Calculated properties

At the AM05+SOC level, BaTiMnSb2O in Pmmm shows a total magnetic moment per atom of 0.6 μ_B/atom.
According to HSE06 hybrid DFT, Mn3ZnS2Te2 in R3m (on the lattice of Cd3ZnS2Te2) has a total magnetic moment per atom of 1.9 μ_B/atom.
At the r2SCAN meta-GGA level, Zr2VSi2Ge in Cmmm shows a total magnetic moment per atom of 0.2 μ_B/atom.
At the GGA-PBEsol level, Co2AgAl in P3m1 (+2% uniaxial strain along [1-100]) shows a total magnetic moment per atom of 0.8 μ_B/atom.
At the HSE12s level, NaFe2BiO6 in R3 shows a total magnetic moment per atom of 0.8 μ_B/atom.
At the GGA-PBEsol level, SrCr2Sb2 in P-3m1 shows a total magnetic moment per atom of 1.6 μ_B/atom.
According to PBEsol+SOC, Mo2NiGa in F-43m (on the lattice of Fe2NiGa) has a total magnetic moment per atom of 0.0 μ_B/atom.
According to EV93, Sr2Mn2OTe2F2 in I4/mmm (-1.5% uniaxial strain along [110], other dimensions held) has a total magnetic moment per atom of 0.0 μ_B/atom.
According to DFT-LDA, CuO2F6 in P-1 (at 1 GPa) has a total magnetic moment per atom of 0.0 μ_B/atom.
At the PBEsol+SOC level, Ce6Ga2ON in Fm-3m shows a total magnetic moment per atom of 0.3 μ_B/atom.
According to HSE06 hybrid DFT, Eu3InO in Pm-3m has a total magnetic moment per atom of 4.4 μ_B/atom.
According to DFT-LDA, TiNi3 in Pm-3m (on the lattice of TiIr3) has a total magnetic moment per atom of 0.0 μ_B/atom.
At the SCAN+rVV10 level, VNi2Zn in P4/mmm (on the lattice of VRu2Zn) shows a total magnetic moment per atom of 0.6 μ_B/atom.
At the SCAN0 level, Ba2CuNiO4 in C2/m (-1% biaxial strain in the (001) plane) shows a total magnetic moment per atom of 0.1 μ_B/atom.
According to SCAN+rVV10, CsRbK2CuAs2 in R3m has a total magnetic moment per atom of 0.1 μ_B/atom.
At the GGA-PBEsol level, TiAu2 in I4/mmm (+1.6% uniaxial strain along [100]) shows a total magnetic moment per atom of 0.1 μ_B/atom.